At the DFT-r2SCAN level, Cu substituting for Mn in Y2MnGa3 (P63/mmc) (16.7% Cu) shows a mean density of states in a window of roughly ±0.4 eV centred on EF of 0.553 states/eV per atom, a spin polarization P close to the Fermi level of 7.30 %, a net spin magnetisation per cell of 16.85 Bohr magnetons and a maximum atom-resolved spin moment of 3.854 Bohr magnetons. According to DFT-HSE06, Cu substituting for Al in Co2AlSi2 (P-3m1) (1 in 6) has a mean density of states in a window of roughly ±0.4 eV centred on EF of 0.250 states/eV per atom. According to DFT-PBEsol, the neutral point defect La_i in MgLa2Rh4Si3 (P-4m2, tetragonal) (30-atom cell) has a mean density of states in a window of roughly ±0.4 eV centred on EF of 0.528 states/eV per atom. According to DFT (LDA), Rh2NiGa3 (P4/mmm, tetragonal) has a mean density of states in a window of roughly ±0.4 eV centred on EF of 0.464 states/eV per atom. At the DFT-PBEsol level, Mo substituting for Rh (4-fold site) in MnRh5Se8 (I-4m2) (1 in 10) (remark: doubtful) shows a mean density of states in a window of roughly ±0.4 eV centred on EF of 0.533 states/eV per atom, a spin polarization P close to the Fermi level of -9.28 %, a net spin magnetisation per cell of 5.183 Bohr magnetons and a maximum atom-resolved spin moment of 3.386 Bohr magnetons. According to DFT-HSE06, a neutral Sc-on-La antisite in LaScAl4 (C2/m) (36-atom cell) has a mean density of states in a window of roughly ±0.4 eV centred on EF of 0.456 states/eV per atom. At the DFT-PBEsol level, Pd8In2Bi (Cmmm, orthorhombic) shows a mean density of states in a window of roughly ±0.4 eV centred on EF of 0.485 states/eV per atom. At the vdW-DF-C09 level, the neutral point defect Vac_In (4-fold site) in In3Au3PdSn2 (P3m1, trigonal) (36-atom cell) shows a mean density of states in a window of roughly ±0.4 eV centred on EF of 0.378 states/eV per atom. According to MS0, the point defect Au_Rh (site 1 of 3) in La2Rh5B4 (Fmmm, orthorhombic) (1 in 15) has a mean density of states in a window of roughly ±0.4 eV centred on EF of 0.356 states/eV per atom. At the HISS level, the point defect Se_Te (5-fold site) in La4Te7 (Cmm2, orthorhombic) (1 in 21) shows a mean density of states in a window of roughly ±0.4 eV centred on EF of 0.122 states/eV per atom. At the DFT-PBEsol level, BaBi2As (C2/m, monoclinic) shows a mean density of states in a window of roughly ±0.4 eV centred on EF of 0.307 states/eV per atom and an alloy formation enthalpy from the C2/m parent compounds BaAs3 and BaBi3 of 64.74 meV atom⁻¹. According to AM05, Zn (R-3m, rhombohedral) has a mean density of states in a window of roughly ±0.4 eV centred on EF of 0.263 states/eV per atom. According to DFT-HSE06, the neutral point defect Va_C in MgV4GaC2 (P-6m2, hexagonal) (32-atom cell) has a mean density of states in a window of roughly ±0.4 eV centred on EF of 0.505 states/eV per atom. At the DFT-HSE06 level, the neutral point defect W_Mo in TaW3MoN5 (P3m1, trigonal) (40-atom cell) (remark: doubtful: the cells may differ in a second way, such as a distortion that only some of them made, so their differences needn't come from the stated change) shows a mean density of states in a window of roughly ±0.4 eV centred on EF of 0.351 states/eV per atom. According to DFT-PBEsol, the neutral point defect Vac_Pt (site 2 of 4) in HfMn2Pt9 (P4/mmm, tetragonal) (24-atom cell) has a mean density of states in a window of roughly ±0.4 eV centred on EF of 0.688 states/eV per atom, a spin polarization P close to the Fermi level of 31.84 %, a net spin magnetisation per cell of 16.39 Bohr magnetons and a maximum atom-resolved spin moment of 3.856 Bohr magnetons. At the DFT-r2SCAN level, K substituting for W in WAlO4 (Cmmm) (1 in 4) shows a mean density of states in a window of roughly ±0.4 eV centred on EF of 0.056 states/eV per atom. At the r2SCAN+D3(BJ) level, the neutral point defect Vac_Nb in Nb2Pd9Zn (P4/mmm, tetragonal) (24-atom cell) shows a mean density of states in a window of roughly ±0.4 eV centred on EF of 0.629 states/eV per atom. According to r2SCAN+rVV10, H-phase Ti2AlN has a mean density of states in a window of roughly ±0.4 eV centred on EF of 0.429 states/eV per atom. According to DFT (LDA), the point defect Ga_Al in Ti8Al2C3N3 (P-3m1, trigonal) (25% Ga) has a mean density of states in a window of roughly ±0.4 eV centred on EF of 0.332 states/eV per atom. According to BEEF-vdW, a neutral Ta vacancy (site 1 of 2) in Zr2Ta3C5 (I4/mmm) (50-atom cell) has a mean density of states in a window of roughly ±0.4 eV centred on EF of 0.245 states/eV per atom. According to DFT-r2SCAN, the point defect Pb_Sb in Ti4C2SbP (P-6m2, hexagonal) (1 in 4) has a mean density of states in a window of roughly ±0.4 eV centred on EF of 0.448 states/eV per atom. At the DFT-HSE06 level, the point defect W_Si (4-fold site) in Pt2Si3 (P63/mmc, hexagonal) (1 in 18) shows a mean density of states in a window of roughly ±0.4 eV centred on EF of 0.249 states/eV per atom. At the DFT-r2SCAN level, the point defect Sn_Si (4-fold site) in Ce2Si7 (Cmmm, orthorhombic) (1 in 28) shows a mean density of states in a window of roughly ±0.4 eV centred on EF of 0.986 states/eV per atom. At the DFT-PBEsol level, the point defect N_C (site 4 of 8) in Ta4MoSi3C8 (P3m1, trigonal) (1 in 24) shows a mean density of states in a window of roughly ±0.4 eV centred on EF of 0.437 states/eV per atom.